First-principles data

optB88-vdW//rev-vdW-DF2 run on CCCHCC on Al/Co-terminated CoAl(110) with 5.5 preadsorbed AlCl per nm², surface cell area 0.91 nm² (remark: the same calculation in rev-vdW-DF2 missed its lab check on clean surfaces) finished: formation energy with CH4(g) and H2(g) as reference states = 7.97 eV, change in E_ads with respect to the pristine surface (positive = less strongly bound) = 0.93 eV
HISS run on interstitial O near the interface of SiO2 on 4H-SiC(11-20), 1.0 Å into the amorphous SiO2 from interface 2, bonded to 2 Si at charge +2, bonded to 2 Si at charge -2, Fermi level at the VBM of 4H-SiC, against O2 molecules (remark: one site in one model; its rebonding leaves an atom further out short of a bond; not checked against measurements) finished: defect formation energy in charge state -1 = 2.46 eV, defect formation energy in charge state -2 = 4.74 eV
optB88-vdW//rev-vdW-DF2 run on Al(CH3)2 adsorbed on the Al-terminated (110) face of Al3Ti after preadsorption of 8.6 CH3 species per nm², surface cell area 1.4 nm² (remark: the same calculation in rev-vdW-DF2 missed its lab check on clean surfaces; the layer rearranges into a lower form than its reference; an adsorbed state may be short-lived; the layer is metastable) finished: formation energy referenced to solid Al and gas-phase CH4 and H2 = 3.20 eV, change in E_ads with respect to the pristine surface (positive = less strongly bound) = 2.86 eV
optB88-vdW//rev-vdW-DF2 run on atomic Cu adsorbed on Al-terminated θ-CuAl2(001) precovered with 5.5 Cu per nm², surface cell area 1.46 nm² (remark: the same calculation in rev-vdW-DF2 missed its lab check on clean surfaces; the surface itself rearranges; an adsorbed state may be short-lived; the layer has a lower arrangement that the search missed) finished: ΔE_form vs. Cu(s) = -0.43 eV, change in E_ads with respect to the pristine surface (positive = less strongly bound) = -0.79 eV
r2SCAN+rVV10//rev-vdW-DF2 run on Hf(cyclo[C(CH2)CHCHCHCH])(CH3O)(MeCp)(CH3) adsorbed on Hf/N-terminated HfN(100) (remark: the same calculation in rev-vdW-DF2 missed its lab check; an adsorbate's ring lies on the surface, and has nearly left its metal) finished: energy of formation from Hf(s), CH4(g), H2O(g) and H2(g) = 8.96 eV
HISS run on V_N near the Al2SiO5/GaN(0001) interface, 1.5 Å into the GaN from interface 1, the Ga face, (0001), of GaN against Al2SiO5, at a site bonded to 4 Ga, Fermi level at the VBM of GaN, against N2 molecules (remark: one site in one model; the defect moves or rebonds away from this site; includes a wider rearrangement of the stack; not converged with the cell's size; not checked against measurements) finished: defect formation energy in charge state +3 = -5.19 eV, defect formation energy in charge state +2 = -2.06 eV
rev-vdW-DF2 run on atomic H adsorbed on Si-terminated Mo3Si(110) precovered with 3.0 CO per nm², 1.35 nm² cell (remark: this method missed its lab check on clean surfaces) finished: formation energy referenced to gas-phase H2 = -0.11 eV, change in E_ads with respect to the pristine surface (positive = less strongly bound) = -0.02 eV
r2SCAN+rVV10//rev-vdW-DF2 run on CH3O adsorbed on Mo(110) precovered with 8.9 Cl per nm², 1.12 nm² cell (remark: the same calculation in rev-vdW-DF2 missed its lab check on clean surfaces; the layer rearranges into a higher form than its reference, and a lower one may exist) finished: E_f [CH4(g)/H2O(g)/H2(g) reference] = 0.29 eV, change in E_ads with respect to the pristine surface (positive = less strongly bound) = 0.86 eV
optB88-vdW//rev-vdW-DF2 run on CH2OH on acac-precovered Rh(111) (1.3 acac/nm²), 1.57 nm² cell, acac: acetylacetonate (remark: the same calculation in rev-vdW-DF2 missed its lab check on clean surfaces) finished: E_f [CH4(g)/H2O(g)/H2(g) reference] = 0.81 eV
optB88-vdW//rev-vdW-DF2 run on CHOH(ad) on an Ir(111) slab preloaded with 1.9 C5H4Et groups per nm², surface cell area 1.61 nm² (remark: the same calculation in rev-vdW-DF2 missed its lab check on clean surfaces) finished: E_f [CH4(g)/H2O(g)/H2(g) reference] = 1.08 eV
rev-vdW-DF2 run on SiH3SiH2 on Si-terminated CoSi2(111) with 5.4 Co atoms per nm² preadsorbed, surface cell area 1.12 nm² (remark: this method missed its lab check on clean surfaces) finished: formation energy with SiH4(g) and H2(g) as reference states = -2.97 eV
r²SCAN run on N on O's site in amorphous Ga-Zn oxide (Ga:Zn = 1:2), mean over sites, Fermi level at the conduction band minimum, against ½N2 and ½O2 (remark: a learned potential made the glass; not checked against measurements, and a related check on crystals missed) finished: formation energy in charge state +1 = 5.73 eV, formation energy in charge state -1 = 3.71 eV
RPBE//rev-vdW-DF2 run on adsorbed SiHI2 on tetragonal MoSi2(112) (Si termination, 8.1 Cl/nm² preadsorbed), surface cell area 1.24 nm² (remark: the same calculation in rev-vdW-DF2 missed its lab check on clean surfaces; the surface itself rearranges; the layer rearranges into a higher form than its reference, and a lower one may exist; the layer has a lower arrangement that the search missed; may include a further rebuilding of the surface) finished: E_f [HI(g)/SiH4(g)/H2(g) reference] = 0.54 eV
HISS run on V_Si near the Al2O3/Si(001) interface, 1.8 Å into the Si from interface 2, the lower (001) face of Si against Al2O3, at a site bonded to 4 Si, Fermi level at the VBM of Si, against Si (remark: one site in one model; a nearby site is lower; a lower state of another sort isn't counted; includes a wider rearrangement of the stack; the carrier is trapped on other atoms nearby; not checked against measurements) finished: defect formation energy in charge state -1 = 3.19 eV, defect formation energy in charge state -2 = 4.68 eV
rev-vdW-DF2 run on SiH3 adsorbed on Si-terminated tetragonal WSi2(112) precovered with 18.5 W per nm², 1.24 nm² cell (remark: this method missed its lab check on clean surfaces; an adsorbed state may be short-lived; the layer is metastable) finished: formation energy with SiH4(g) and H2(g) as reference states = -2.83 eV
rev-vdW-DF2 run on atomic H adsorbed on Al-terminated RuAl(100) precovered with 3.1 (Cp) per nm², surface cell area 1.61 nm² (remark: this method missed its lab check on clean surfaces) finished: formation energy referenced to gas-phase H2 = -0.30 eV
HSE06 (relaxed in HSE06) run on interstitial molecular O2 in amorphous indium zinc oxide (In:Zn = 1:2), at a site beside a void where it rests at charge 0 as a triplet O2 molecule, with O bonded to Zn at 2.25 Å, Zn at 2.41 Å, and O bonded to no metal, Fermi level at the conduction band minimum, against O2 gas (remark: a learned potential made the glass; not checked against measurements, and a related check on crystals missed; without dispersion; one site in one model; includes a lasting rearrangement of the glass) finished: formation energy in charge state -1 = 0.79 eV
optB88-vdW//rev-vdW-DF2 run on CH2CHCH2 adsorbed on the Si-terminated (111) face of NiSi2 after preadsorption of 5.2 CH3 species per nm², surface cell area 1.15 nm² (remark: the same calculation in rev-vdW-DF2 missed its lab check on clean surfaces) finished: formation energy with CH4(g) and H2(g) as reference states = 2.52 eV, change in E_ads with respect to the pristine surface (positive = less strongly bound) = 0.39 eV
rev-vdW-DF2 run on CH3CHI on the hfac-covered Ru(0001) surface (1.3 hfac nm⁻²), 1.59 nm² cell, hfac: hexafluoroacetylacetonate (remark: this method missed its lab check on clean surfaces) finished: E_f [CH4(g)/HI(g)/H2(g) reference] = -0.12 eV
HSE06 run on F interstitial in amorphous Ga-Zn-O (Ga:Zn = 5:1), at a site where it rests at charge -1 as a fluoride ion, with F bonded to Ga at 2.09 Å, Ga at 2.10 Å, Ga at 2.23 Å, Ga at 2.30 Å, Fermi level at the conduction band minimum, against ½F2 (remark: a learned potential made the glass; not checked against measurements; one site in one model) finished: formation energy in charge state -1 = -3.53 eV
RPBE//rev-vdW-DF2 run on CH3C(C)NH2/Pt(111) adsorption system (remark: the same calculation in rev-vdW-DF2 missed its lab check) finished: E_f [CH4(g)/NH3(g)/H2(g) reference] = 3.28 eV
HSE06+D3(BJ) run on near-interfacial O_i defect in the a-Al2O3/single-layer MoS2 heterostructure, 2.1 Å into the amorphous Al2O3 from interface 1, bonded to 1 Al + 1 O at charge +2, bonded to 2 Al + 1 H at charge -2, Fermi level at the VBM of monolayer MoS2, against O2 molecules (remark: one site in one model; not checked against measurements) finished: defect formation energy in charge state 0 = 1.11 eV
r2SCAN+rVV10//rev-vdW-DF2 run on SiHI2 on Ni/Si-terminated NiSi(111) with preadsorbed acac (1.9 nm⁻²), 1.54 nm² cell, acac: acetylacetonate (remark: the same calculation in rev-vdW-DF2 missed its lab check on clean surfaces) finished: E_f [HI(g)/SiH4(g)/H2(g) reference] = -2.62 eV
RPBE//rev-vdW-DF2 run on CH2CC surface species on a NiAl(100) slab with aluminum termination (remark: the same calculation in rev-vdW-DF2 missed its lab check) finished: formation energy with CH4(g) and H2(g) as reference states = 4.06 eV
HISS run on an As vacancy near the interface of Al2O3 on As-terminated In0.5Ga0.5As(001), 6.8 Å into the In0.5Ga0.5As from interface 1, the upper As-terminated (001) face of In0.5Ga0.5As against Al2O3, at a site bonded to 2 Ga + 2 In, Fermi level at the VBM of In0.5Ga0.5As, against grey As (remark: one site in one model; the defect moves or rebonds away from this site; not converged with the cell's size; not checked against measurements) finished: defect formation energy in charge state -3 = 6.45 eV
r²SCAN run on interstitial O near the interface of HfSiO4 on Si(001), 0.8 Å into the amorphous HfSiO4 from interface 2, the lower (001) face of Si against HfSiO4, bonded to 2 Hf at charge 0, bonded to 1 Hf + 1 Si at charge -2, Fermi level at the VBM of Si, against O2 molecules (remark: one site in one model; includes a wider rearrangement of the stack; the defect moves or rebonds away from this site; not checked against measurements) finished: defect formation energy in charge state 0 = -2.61 eV
HISS run on H_i point defect near the interface of a-HfO2 on a-In2O3, 0.9 Å inside a-In2O3 from interface 1, coordinated by 1 O (q = +1) or 1 In (q = -1), EF = EV of a-In2O3, H2 molecule reference (remark: one site in one model; not checked against measurements) finished: defect formation energy in charge state +1 = -4.16 eV
r2SCAN+rVV10//rev-vdW-DF2 run on SiH3SiH2 on Si-terminated NbSi2(10-12) with 9.1 Cl atoms per nm² preadsorbed, surface cell area 1.53 nm² (remark: the same calculation in rev-vdW-DF2 missed its lab check on clean surfaces; the surface itself rearranges; the layer rearranges into a higher form than its reference, and a lower one may exist; an adsorbed state may be short-lived; the layer has a lower arrangement that the search missed; the search may have missed a lower arrangement of the layer; may include a further rebuilding of the surface) finished: formation energy with SiH4(g) and H2(g) as reference states = 0.21 eV
HSE06 run on missing O atom near the interface of amorphous La2O3 with amorphous HfO2, layer: amorphous HfO2, distance from interface 1: 3.2 Å, bonded atoms: 4 Hf, Fermi level: VBM of a-La2O3, reference: O2 molecules (remark: one site in one model; the defect moves or rebonds away from this site; not converged with the cell's size; a lower structure may be missing; not checked against measurements) finished: defect formation energy in charge state +2 = -1.83 eV
r²SCAN run on In-vacancy defect near the interface of pseudomorphically strained In0.5Ga0.5As on InP(001), 0.8 Å into the InP from interface 1, at a site bonded to 2 As + 2 P, Fermi level at the VBM of In0.5Ga0.5As, against tetragonal In (remark: one site in one model; the defect moves or rebonds away from this site; not checked against measurements) finished: defect formation energy in charge state +3 = 3.74 eV, defect formation energy in charge state 0 = 3.68 eV